r2SCAN+rVV10+SOC run on AgSr8 (I4/mmm), (100) surface plane, 13.7 Å slab finished: density of states N(E) averaged over approximately EF ± 0.2 eV = 1.275 states/eV per atom
r²SCAN run on Co4Pt2Cu (R-3m), (11-20) surface, 3.9 Å film finished: density of states N(E) averaged over approximately EF ± 0.2 eV = 0.894 states/eV per atom, DOS spin polarization near EF = -49.57 %, largest atomic spin magnetic moment = 2.099 Bohr magnetons
HSE06 run on SrCa2Zn2, (100) film, about 9 Å thick (on the ordered crystal's own axes), with Li for the outermost Ca finished: density of states N(E) averaged over approximately EF ± 0.2 eV = 0.556 states/eV per atom
vdW-DF-C09 run on AgCu2 (I4/mmm) finished: density of states N(E) averaged over approximately EF ± 0.2 eV = 0.274 states/eV per atom, average Fermi velocity = 10.79 10⁵ m/s